Relaxed structures from a DFT study of these cases:
- an S vacancy with added F near the interface of amorphous HfO2 on monolayer MoS2
- an S vacancy near the interface of amorphous HfO2 on monolayer MoS2

They can include metastable forms and reference structures, such as a clean host or a free molecule. Learned potentials proposed many of the starting structures, and made any amorphous part.

A periodic cell (FH8Hf46Mo16O96S32, charge -1), relaxed in r2SCAN+rVV10:
199
Lattice="12.6898 0 0 0 10.9897 0 0 0 19.6023" pbc="T T T"
S 1.301 1.381 1.53
S 4.452 1.384 1.515
S 7.637 1.379 1.475
S 10.838 1.39 1.529
S 2.871 4.115 1.544
S 6.036 4.121 1.487
S 9.255 4.115 1.494
S 12.421 4.116 1.516
S 1.304 6.872 1.502
S 4.437 6.875 1.512
S 7.638 6.875 1.47
S 10.829 6.869 1.474
S 2.881 9.643 1.496
S 6.048 9.633 1.503
S 12.419 9.638 1.485
S 9.243 9.657 1.496
Mo 7.644 3.22 3.024
Mo 6.054 5.962 3.036
Mo 9.228 5.963 3.026
Mo 1.303 8.705 3.049
Mo 4.464 8.707 3.046
Mo 7.642 8.707 3.028
Mo 10.827 8.708 3.026
Mo 2.881 0.466 3.086
Mo 6.054 0.466 3.057
Mo 9.224 0.476 3.052
Mo 12.409 0.454 3.079
Mo 1.298 3.204 3.103
Mo 4.473 3.209 3.078
Mo 10.827 3.221 3.08
Mo 2.881 5.956 3.078
Mo 12.408 5.961 3.055
S 1.285 1.36 4.644
S 4.483 1.373 4.639
S 7.639 1.408 4.59
S 10.795 1.375 4.632
S 6.076 4.14 4.601
S 9.215 4.145 4.603
S 12.4 4.151 4.638
S 1.298 6.879 4.624
S 4.486 6.878 4.612
S 7.645 6.883 4.584
S 10.797 6.879 4.581
S 2.886 9.608 4.623
S 6.051 9.6 4.587
S 9.228 9.607 4.579
S 12.406 9.593 4.597
S 2.901 4.13 4.653
F 6.781 10.93 6.843
H 11.235 7.476 7
H 8.321 10.79 7.014
O 2.433 2.057 7.21
H 9.098 3.431 7.167
O 12.028 2.611 7.321
O 11.936 10.69 7.273
H 6.285 5.471 7.422
O 12.126 7.537 7.369
O 9.238 10.748 7.371
O 6.741 6.324 7.536
Hf 10.728 1.188 7.582
O 1.558 4.786 7.599
O 3.6 6.644 7.609
O 5.3 3.94 7.769
O 4.265 9.843 7.832
O 8.99 2.835 7.928
O 1.883 9.794 7.99
Hf 3.06 0.566 8.343
Hf 0.996 2.877 8.331
Hf 3.561 4.755 8.263
O 5.046 1.214 8.371
O 11.004 5.012 8.358
Hf 12.651 9.305 8.419
Hf 0.086 5.846 8.572
Hf 3.252 8.242 8.641
O 7.58 8.976 8.559
Hf 6.019 10.327 8.636
Hf 6.541 2.625 8.659
O 1.289 7.524 9.074
O 7.518 0.774 9.263
O 1 1.148 9.314
Hf 7.186 7.068 9.263
O 10.71 8.838 9.433
Hf 9.121 10.058 9.425
O 10.524 0.697 9.486
O 9.097 6.424 9.461
O 5.256 8.001 9.545
O 2.956 3.211 9.57
O 7.46 4.399 9.556
Hf 9.595 4.399 9.618
O 0.582 4.282 9.902
O 3.677 5.563 10.155
O 3.116 0.221 10.337
O 0.431 9.72 10.378
O 5.932 2.576 10.541
O 12.19 6.554 10.463
O 11.128 3.192 10.58
O 5.779 10.591 10.675
O 3.055 8.317 10.772
O 8.469 8.543 10.89
O 8.565 2.687 11.044
Hf 10.21 7.345 10.962
O 6.508 6.231 11.113
Hf 1.157 0.531 11.204
Hf 0.876 7.951 11.182
Hf 10.296 1.582 11.338
Hf 4.623 6.969 11.288
O 8.867 10.95 11.321
Hf 7.064 1.056 11.391
Hf 2.935 4.003 11.434
O 10.26 5.333 11.404
Hf 6.853 4.172 11.561
Hf 12.201 4.677 11.635
Hf 4.068 10.205 11.794
O 1.514 5.44 11.972
O 1.776 2.324 12.097
O 11.645 8.274 12.147
O 12.045 0.779 12.231
O 4.879 4.285 12.281
O 5.254 8.614 12.467
O 2.095 10.259 12.494
Hf 8.278 9.317 12.773
O 4.564 0.64 13.007
O 6.86 2.444 13.047
O 8.203 4.697 13.049
O 9.298 7.402 13.018
O 1.513 7.898 13.04
O 3.765 6.576 13.161
O 7.125 10.882 13.164
O 9.817 1.702 13.327
O 12.307 3.593 13.381
O 9.973 9.849 13.537
O 2.79 4.037 13.683
O 12.208 6.166 13.663
Hf 1.801 6.087 13.993
Hf 1.33 2.614 14.143
Hf 11.082 7.952 14.074
Hf 11.199 0.368 14.151
O 6.033 5.981 14.21
Hf 8.542 3.028 14.281
Hf 5.048 7.786 14.319
Hf 5.905 0.911 14.428
Hf 4.649 4.491 14.438
Hf 8.071 6.301 14.401
O 7.207 8.339 14.4
Hf 1.627 9.475 14.374
O 12.276 9.601 14.572
O 1.723 0.561 14.671
O 3.574 9.121 14.843
O 4.794 2.522 15.126
Hf 11.578 4.791 15.175
O 10.011 6.179 15.152
O 0.948 4.576 15.328
O 12.46 1.775 15.362
O 1.395 7.551 15.384
O 7.533 1.8 15.54
O 10.195 3.284 15.476
O 7.826 4.54 15.519
O 3.436 5.817 15.491
O 5.728 10.323 15.656
O 10.198 0.55 15.828
O 9.933 8.73 15.889
O 2.278 2.612 16.114
O 12.008 6.579 16.403
O 5.262 7.823 16.355
O 7.865 6.947 16.481
O 5.305 4.514 16.608
Hf 7.101 8.914 16.578
Hf 1.293 0.737 16.72
O 1.659 9.695 16.651
Hf 3.914 9.531 16.845
Hf 11.236 2.11 17.046
Hf 4.249 2.482 17.092
Hf 10.189 7.128 17.112
O 11.847 4.111 17.168
Hf 0.844 7.752 17.245
O 8.092 10.545 17.181
O 3.358 0.549 17.296
Hf 1.241 4.005 17.295
Hf 7.216 5.086 17.33
O 12.088 0.142 17.425
Hf 3.819 6.005 17.448
Hf 10.274 10.202 17.366
Hf 7.757 1.571 17.508
O 3.086 7.933 17.803
O 5.811 1.586 17.919
O 1.64 5.945 17.853
O 11.623 8.483 17.938
O 0.56 2.235 18.018
O 3.265 4.017 18.056
O 5.671 9.457 18.132
O 9.757 1.301 18.203
O 7.833 3.452 18.154
O 9.191 5.667 18.223
O 8.966 8.516 18.253
O 5.693 6.13 18.503
H 5.866 10.324 18.519
H 9.568 4.879 18.63
H 5.858 6.952 18.982
H 8.835 8.352 19.192

A periodic cell (FH8Hf46Mo16O96S32, net moment 1 μB), relaxed in r2SCAN+rVV10:
199
Lattice="12.6898 0 0 0 10.9897 0 0 0 19.6023" pbc="T T T"
S 1.319 1.363 1.548
S 4.468 1.365 1.538
S 7.652 1.362 1.494
S 10.852 1.371 1.542
S 6.051 4.106 1.507
S 9.266 4.1 1.509
S 12.438 4.1 1.533
S 1.322 6.852 1.527
S 4.456 6.854 1.538
S 7.652 6.857 1.491
S 10.844 6.853 1.495
S 2.897 9.622 1.525
S 6.063 9.612 1.525
S 9.258 9.637 1.514
S 12.435 9.617 1.506
S 2.889 4.098 1.566
Mo 7.658 3.203 3.039
Mo 9.241 5.945 3.041
Mo 7.658 8.691 3.048
Mo 10.842 8.692 3.045
Mo 2.895 0.45 3.108
Mo 6.07 0.447 3.075
Mo 12.423 0.438 3.094
Mo 9.239 0.458 3.065
Mo 1.313 3.185 3.12
Mo 4.489 3.19 3.098
Mo 10.841 3.204 3.089
Mo 2.898 5.937 3.102
Mo 6.071 5.943 3.057
Mo 12.42 5.942 3.073
Mo 1.317 8.684 3.073
Mo 4.48 8.686 3.07
S 7.657 1.39 4.601
S 10.81 1.361 4.638
S 6.095 4.12 4.617
S 9.233 4.126 4.613
S 12.411 4.13 4.649
S 1.311 6.857 4.642
S 4.505 6.856 4.632
S 7.664 6.865 4.601
S 10.811 6.86 4.595
S 2.901 9.589 4.64
S 6.071 9.585 4.602
S 9.245 9.595 4.595
S 12.418 9.58 4.611
S 1.3 1.345 4.657
S 4.5 1.355 4.655
S 2.915 4.107 4.668
F 6.775 10.923 6.835
H 8.315 10.81 7.027
H 11.18 7.465 7.083
O 2.425 2.04 7.185
H 9.137 3.427 7.178
O 12.036 2.598 7.295
O 11.928 10.673 7.256
H 6.29 5.461 7.427
O 12.102 7.527 7.365
O 9.238 10.756 7.366
O 6.746 6.317 7.524
Hf 10.734 1.181 7.606
O 1.557 4.78 7.586
O 3.596 6.643 7.589
O 5.297 3.934 7.756
O 4.262 9.838 7.823
O 9.014 2.82 7.928
O 1.879 9.787 7.974
Hf 3.056 0.555 8.34
Hf 0.996 2.872 8.324
Hf 3.562 4.756 8.259
O 11 5.003 8.349
O 5.04 1.206 8.364
Hf 12.647 9.296 8.418
Hf 0.082 5.837 8.57
Hf 3.249 8.236 8.635
O 7.58 8.972 8.551
Hf 6.015 10.317 8.64
Hf 6.533 2.616 8.662
O 1.284 7.521 9.061
O 7.514 0.769 9.257
O 0.995 1.141 9.303
Hf 7.186 7.063 9.258
O 10.705 8.825 9.425
Hf 9.119 10.048 9.428
O 10.537 0.676 9.499
O 7.459 4.386 9.549
O 9.095 6.416 9.459
O 5.254 7.997 9.536
O 2.95 3.202 9.55
Hf 9.594 4.39 9.619
O 0.577 4.272 9.89
O 3.676 5.554 10.146
O 3.11 0.21 10.331
O 0.427 9.713 10.372
O 5.924 2.569 10.54
O 12.19 6.545 10.46
O 11.127 3.181 10.575
O 5.775 10.587 10.672
O 3.051 8.307 10.765
O 8.467 8.535 10.887
O 8.562 2.679 11.046
Hf 10.208 7.335 10.963
O 6.505 6.224 11.103
Hf 1.15 0.524 11.199
Hf 0.874 7.944 11.179
Hf 10.293 1.575 11.347
Hf 4.62 6.963 11.285
O 8.863 10.944 11.32
Hf 7.06 1.05 11.394
Hf 2.934 3.99 11.428
O 10.26 5.323 11.402
Hf 6.851 4.167 11.559
Hf 12.201 4.666 11.633
Hf 4.064 10.2 11.793
O 1.516 5.426 11.965
O 1.773 2.317 12.088
O 11.643 8.267 12.144
O 12.043 0.771 12.236
O 4.877 4.282 12.276
O 5.25 8.607 12.462
O 2.09 10.254 12.489
Hf 8.278 9.311 12.772
O 4.561 0.637 13.003
O 6.856 2.439 13.047
O 9.296 7.396 13.017
O 1.51 7.89 13.036
O 8.197 4.692 13.05
O 3.764 6.569 13.16
O 7.122 10.875 13.163
O 9.814 1.695 13.332
O 12.305 3.582 13.379
O 9.972 9.842 13.542
O 2.79 4.027 13.676
O 12.206 6.156 13.654
Hf 1.8 6.078 13.988
Hf 1.33 2.605 14.14
Hf 11.083 7.945 14.072
Hf 11.197 0.36 14.157
O 6.031 5.974 14.214
Hf 8.54 3.024 14.282
Hf 5.048 7.781 14.317
Hf 5.902 0.907 14.425
Hf 4.648 4.482 14.435
Hf 8.068 6.296 14.402
O 7.206 8.335 14.4
Hf 1.628 9.468 14.371
O 12.276 9.592 14.576
O 1.723 0.555 14.671
O 3.577 9.121 14.841
O 4.796 2.518 15.131
Hf 11.578 4.785 15.169
O 10.008 6.173 15.151
O 0.947 4.568 15.323
O 12.461 1.769 15.368
O 1.406 7.544 15.38
O 7.531 1.795 15.54
O 10.194 3.279 15.479
O 7.826 4.536 15.527
O 3.433 5.802 15.491
O 5.731 10.324 15.665
O 10.196 0.548 15.838
O 9.927 8.73 15.898
O 2.28 2.606 16.116
O 12.008 6.585 16.386
O 5.263 7.82 16.355
O 7.863 6.946 16.486
O 5.304 4.509 16.622
Hf 7.104 8.915 16.572
Hf 1.294 0.731 16.721
O 1.662 9.689 16.651
Hf 3.914 9.526 16.844
Hf 11.237 2.107 17.048
Hf 4.249 2.476 17.096
Hf 10.188 7.121 17.109
O 11.846 4.112 17.169
Hf 0.845 7.747 17.237
O 8.092 10.542 17.201
O 3.359 0.543 17.304
Hf 1.24 4 17.291
Hf 7.21 5.085 17.332
O 12.088 0.137 17.436
Hf 3.818 5.997 17.446
Hf 10.275 10.196 17.372
Hf 7.759 1.571 17.504
O 3.09 7.927 17.811
O 5.814 1.583 17.933
O 1.636 5.94 17.857
O 11.627 8.472 17.947
O 0.561 2.234 18.025
O 3.263 4.01 18.069
O 5.674 9.45 18.142
O 9.758 1.305 18.217
O 7.827 3.454 18.169
O 9.193 5.668 18.239
O 8.974 8.508 18.267
O 5.689 6.148 18.519
H 5.873 10.329 18.501
H 9.574 4.856 18.592
H 5.848 7.023 18.895
H 8.839 8.306 19.197

A periodic cell (FH8Hf46Mo16O96S32, charge +1), relaxed in r2SCAN+rVV10:
199
Lattice="12.6898 0 0 0 10.9897 0 0 0 19.6023" pbc="T T T"
S 4.379 1.417 1.541
S 7.567 1.417 1.509
S 5.965 4.155 1.513
S 9.174 4.152 1.529
S 12.343 4.15 1.547
S 1.228 6.902 1.532
S 4.371 6.902 1.533
S 7.567 6.909 1.502
S 10.751 6.906 1.512
S 2.802 9.674 1.529
S 5.972 9.666 1.529
S 9.163 9.692 1.526
S 12.339 9.67 1.516
S 1.225 1.416 1.557
S 10.758 1.424 1.561
S 2.797 4.147 1.567
Mo 2.805 0.504 3.112
Mo 5.979 0.5 3.08
Mo 9.148 0.51 3.081
Mo 12.333 0.49 3.106
Mo 1.224 3.236 3.128
Mo 4.398 3.241 3.099
Mo 7.566 3.256 3.053
Mo 10.749 3.257 3.105
Mo 2.81 5.988 3.1
Mo 5.982 5.994 3.06
Mo 9.149 5.997 3.056
Mo 12.327 5.993 3.083
Mo 1.223 8.735 3.078
Mo 4.386 8.736 3.068
Mo 7.563 8.745 3.055
Mo 10.747 8.745 3.057
S 7.561 1.441 4.612
S 5.999 4.174 4.62
S 9.14 4.179 4.628
S 1.226 6.906 4.641
S 4.414 6.908 4.627
S 7.567 6.918 4.607
S 10.722 6.913 4.606
S 2.812 9.64 4.636
S 5.973 9.639 4.601
S 9.148 9.647 4.603
S 12.327 9.631 4.614
S 1.219 1.4 4.665
S 4.41 1.409 4.655
S 10.724 1.411 4.651
S 2.827 4.16 4.665
S 12.323 4.181 4.659
F 6.805 10.875 6.82
H 8.341 10.796 7.031
H 11.171 7.456 7.118
O 2.452 2.032 7.165
H 9.168 3.421 7.186
O 11.95 10.672 7.239
O 12.056 2.592 7.274
H 6.32 5.437 7.435
O 12.106 7.519 7.352
O 9.267 10.745 7.365
O 6.788 6.289 7.52
Hf 10.753 1.176 7.616
O 1.581 4.776 7.58
O 3.622 6.632 7.585
O 5.32 3.919 7.756
O 4.284 9.829 7.808
O 9.044 2.801 7.925
O 1.899 9.781 7.958
Hf 3.08 0.543 8.331
O 5.068 1.189 8.35
Hf 1.014 2.864 8.313
Hf 3.588 4.745 8.264
O 11.016 4.995 8.34
Hf 12.665 9.29 8.407
O 7.611 8.953 8.548
Hf 0.104 5.833 8.565
Hf 3.268 8.232 8.622
Hf 6.039 10.291 8.638
Hf 6.559 2.598 8.663
O 1.299 7.519 9.043
O 7.538 0.748 9.248
O 1.016 1.132 9.288
Hf 7.216 7.048 9.258
O 10.733 8.807 9.418
Hf 9.146 10.029 9.429
O 10.569 0.655 9.502
O 2.954 3.188 9.54
O 7.488 4.369 9.548
O 9.125 6.4 9.457
O 5.284 7.995 9.52
Hf 9.618 4.374 9.626
O 0.577 4.257 9.867
O 3.719 5.524 10.152
O 3.133 0.199 10.32
O 0.446 9.71 10.357
O 5.95 2.552 10.538
O 12.224 6.532 10.461
O 11.153 3.163 10.573
O 3.074 8.294 10.744
O 5.797 10.573 10.666
O 8.496 8.517 10.886
O 8.589 2.664 11.04
Hf 10.24 7.32 10.966
O 6.526 6.209 11.097
Hf 1.173 0.515 11.189
Hf 0.896 7.947 11.171
Hf 4.644 6.963 11.273
O 8.89 10.928 11.319
Hf 7.086 1.031 11.393
Hf 10.322 1.557 11.351
Hf 2.986 3.959 11.444
O 10.29 5.307 11.4
Hf 6.88 4.15 11.564
Hf 12.233 4.649 11.637
Hf 4.088 10.195 11.792
O 1.553 5.377 11.958
O 1.807 2.298 12.085
O 11.671 8.26 12.142
O 12.071 0.755 12.237
O 4.918 4.244 12.292
O 5.266 8.596 12.458
O 2.108 10.233 12.474
Hf 8.308 9.293 12.774
O 4.588 0.634 12.996
O 6.894 2.416 13.046
O 9.329 7.378 13.018
O 1.543 7.865 13.021
O 8.226 4.675 13.053
O 3.797 6.544 13.144
O 7.142 10.851 13.156
O 9.84 1.677 13.334
O 12.332 3.558 13.376
O 9.999 9.825 13.549
O 12.235 6.132 13.638
O 2.828 4 13.68
Hf 1.836 6.056 13.978
Hf 1.362 2.584 14.139
Hf 11.117 7.926 14.073
Hf 11.226 0.343 14.161
O 6.062 5.954 14.217
Hf 8.57 3.008 14.288
Hf 5.072 7.756 14.31
Hf 5.932 0.891 14.422
Hf 4.685 4.459 14.444
Hf 8.099 6.279 14.406
O 7.232 8.317 14.397
Hf 1.658 9.448 14.361
O 12.308 9.575 14.574
O 1.755 0.536 14.667
O 3.61 9.108 14.831
O 4.832 2.498 15.143
Hf 11.61 4.766 15.161
O 10.037 6.153 15.152
O 0.979 4.549 15.317
O 12.493 1.748 15.37
O 1.443 7.524 15.367
O 7.561 1.774 15.542
O 10.226 3.259 15.481
O 7.856 4.521 15.535
O 3.468 5.788 15.485
O 5.762 10.314 15.669
O 10.225 0.531 15.846
O 9.968 8.712 15.905
O 2.312 2.586 16.116
O 5.29 7.804 16.35
O 12.042 6.575 16.367
O 7.895 6.937 16.496
O 5.334 4.495 16.631
Hf 7.127 8.904 16.564
O 1.696 9.67 16.642
Hf 1.325 0.711 16.718
Hf 3.941 9.507 16.837
Hf 11.27 2.092 17.049
Hf 4.279 2.451 17.105
Hf 10.225 7.099 17.109
O 11.878 4.099 17.166
Hf 0.883 7.728 17.227
O 8.126 10.517 17.217
O 3.388 0.523 17.31
Hf 1.272 3.982 17.286
Hf 7.236 5.073 17.337
O 12.121 0.119 17.441
Hf 3.847 5.978 17.444
Hf 10.312 10.173 17.377
Hf 7.789 1.552 17.505
O 3.12 7.91 17.811
O 5.847 1.558 17.945
O 1.669 5.92 17.856
O 0.59 2.218 18.026
O 11.679 8.444 17.951
O 3.294 3.989 18.075
O 5.703 9.429 18.142
O 9.789 1.291 18.225
O 7.848 3.437 18.177
O 9.226 5.651 18.249
O 9.046 8.491 18.293
O 5.711 6.147 18.531
H 5.903 10.314 18.489
H 9.609 4.825 18.567
H 5.866 7.043 18.858
H 8.932 8.255 19.218

A periodic cell (FH8Hf46Mo16O96S32, charge +1), relaxed in r2SCAN+rVV10:
199
Lattice="12.6898 0 0 0 10.9897 0 0 0 19.6023" pbc="T T T"
S 1.599 1.344 1.546
S 7.9 1.339 1.487
S 11.12 1.345 1.504
S 0.021 4.082 1.524
S 6.307 4.099 1.536
S 9.511 4.076 1.497
S 7.897 6.836 1.523
S 11.106 6.823 1.492
S 0.026 9.58 1.507
S 9.522 9.585 1.504
S 4.732 1.352 1.563
S 3.17 4.095 1.594
S 1.603 6.832 1.554
S 4.724 6.855 1.607
S 3.183 9.592 1.571
S 6.324 9.578 1.567
Mo 9.514 0.424 3.027
Mo 7.919 3.175 3.046
Mo 9.502 5.913 3.04
Mo 11.109 8.664 3.04
Mo 3.159 0.433 3.13
Mo 6.336 0.428 3.087
Mo 12.684 0.418 3.075
Mo 1.578 3.166 3.121
Mo 4.756 3.177 3.128
Mo 11.098 3.179 3.061
Mo 3.163 5.923 3.147
Mo 6.334 5.924 3.102
Mo 12.682 5.916 3.072
Mo 1.585 8.661 3.098
Mo 4.753 8.673 3.143
Mo 7.933 8.671 3.08
S 1.551 1.332 4.643
S 7.956 1.335 4.564
S 11.07 1.34 4.601
S 6.372 4.09 4.643
S 9.505 4.091 4.607
S 12.658 4.097 4.632
S 7.947 6.837 4.627
S 11.072 6.83 4.58
S 9.536 9.589 4.598
S 12.672 9.569 4.606
S 4.769 1.341 4.672
S 3.167 4.081 4.69
S 1.554 6.833 4.663
S 4.773 6.832 4.687
S 3.154 9.579 4.676
S 6.372 9.593 4.665
F 7.3 2.329 6.955
H 11.155 7.356 7.098
H 8.346 0.534 7.238
O 2.424 1.952 7.155
O 12.202 2.58 7.206
O 11.842 10.547 7.198
O 9.177 0.047 7.333
H 6.245 5.474 7.38
O 12.08 7.462 7.354
O 1.518 4.789 7.541
O 6.617 6.361 7.521
O 3.525 6.757 7.465
H 8.68 2.707 7.59
O 5.11 4.008 7.635
Hf 10.898 1.217 7.701
O 4.203 9.755 7.819
O 1.796 9.701 7.949
O 9.521 2.802 8.077
Hf 3.47 4.912 8.189
Hf 2.931 0.413 8.302
O 4.928 1.043 8.294
Hf 1.081 2.874 8.322
O 11.01 5.04 8.382
O 7.481 9.064 8.422
Hf 12.54 9.226 8.428
Hf 6.158 2.623 8.578
Hf 0.064 5.826 8.592
Hf 3.179 8.206 8.692
Hf 5.858 10.215 8.879
O 1.228 7.502 9.1
O 7.362 0.694 9.23
Hf 7.13 7.151 9.213
O 0.926 1.118 9.261
O 10.582 8.789 9.347
O 7.404 4.214 9.435
O 8.978 6.38 9.408
Hf 9.044 10.108 9.375
O 2.978 3.259 9.47
Hf 9.536 4.35 9.546
O 10.607 0.573 9.562
O 5.21 8.107 9.589
O 0.653 4.263 9.962
O 3.5 5.715 10.047
O 3.027 0.123 10.305
O 12.096 6.544 10.448
O 0.343 9.686 10.365
O 5.786 2.546 10.577
O 11.092 3.174 10.555
O 8.344 8.558 10.795
O 5.669 10.599 10.8
Hf 10.1 7.321 10.91
O 2.985 8.272 10.856
O 6.448 6.202 10.964
O 8.492 2.67 11.082
Hf 1.043 0.506 11.186
Hf 0.792 7.914 11.212
Hf 10.236 1.576 11.342
Hf 2.716 4.057 11.326
O 8.794 10.949 11.276
Hf 7.006 1.103 11.387
O 10.165 5.315 11.373
Hf 4.555 6.871 11.364
Hf 6.757 4.164 11.469
Hf 12.094 4.686 11.633
Hf 3.923 10.132 11.841
O 1.676 2.337 12.026
O 1.402 5.555 11.957
O 4.732 4.519 12.125
O 11.52 8.267 12.107
O 11.973 0.779 12.255
O 5.21 8.576 12.444
O 1.956 10.27 12.5
Hf 8.166 9.331 12.723
O 6.707 2.486 13.029
O 8.063 4.719 13.004
O 9.169 7.414 12.95
O 4.397 0.548 13.094
O 1.376 7.928 13.081
O 3.659 6.634 13.236
O 7.056 10.93 13.151
O 9.727 1.702 13.322
O 12.218 3.606 13.357
O 9.855 9.856 13.518
O 2.688 4.054 13.594
O 12.097 6.18 13.653
Hf 1.692 6.108 14.006
Hf 10.959 7.97 14.031
Hf 1.238 2.622 14.113
Hf 11.091 0.371 14.167
Hf 8.435 3.051 14.239
O 5.927 6.023 14.185
Hf 4.989 7.854 14.339
Hf 5.792 0.919 14.412
Hf 4.534 4.536 14.381
Hf 7.969 6.314 14.367
O 7.138 8.369 14.395
Hf 1.514 9.49 14.403
O 12.156 9.595 14.576
O 1.614 0.575 14.668
O 3.476 9.143 14.842
O 4.702 2.57 15.081
O 9.911 6.227 15.119
Hf 11.472 4.815 15.169
O 12.361 1.799 15.35
O 0.842 4.58 15.301
O 1.318 7.557 15.413
O 7.443 1.823 15.507
O 10.089 3.313 15.453
O 7.737 4.563 15.491
O 3.297 5.746 15.509
O 5.653 10.312 15.646
O 10.091 0.579 15.843
O 9.804 8.774 15.904
O 2.192 2.636 16.086
O 11.902 6.595 16.413
O 5.175 7.83 16.375
O 7.768 6.961 16.47
O 5.218 4.537 16.598
Hf 7.035 8.941 16.582
Hf 1.21 0.762 16.715
O 1.564 9.714 16.663
Hf 3.824 9.546 16.851
Hf 11.148 2.132 17.035
Hf 4.166 2.52 17.052
Hf 10.076 7.156 17.094
O 11.755 4.127 17.158
O 8.001 10.578 17.213
O 3.28 0.573 17.278
Hf 1.152 4.026 17.273
Hf 7.12 5.106 17.304
Hf 0.74 7.763 17.256
O 11.998 0.166 17.42
Hf 3.727 6.012 17.441
Hf 10.179 10.226 17.384
Hf 7.683 1.609 17.466
O 2.998 7.945 17.82
O 5.736 1.623 17.884
O 1.536 5.958 17.872
O 0.482 2.26 18.016
O 11.508 8.505 17.953
O 7.76 3.484 18.149
O 3.174 4.028 18.061
O 9.679 1.331 18.222
O 9.103 5.701 18.236
O 5.583 9.493 18.15
O 8.838 8.53 18.268
O 5.605 6.147 18.522
H 5.784 10.383 18.482
H 9.485 4.878 18.564
H 5.762 7.036 18.866
H 8.687 8.274 19.182
